Crystal & Space group & Functional & Bulk modulus [GPa] \\
\hline
SrNiAuZn & R3m & MACE-MPA-0 (machine-learned potential) & 50 \\
B5PAs3Sb & R3m & PET-OMat-S (machine-learned potential) & 124 \\
CoNiAl5 & Cm & PBEsol & 116 \\
Sr2InSi & Amm2 & HSEsol & 39 \\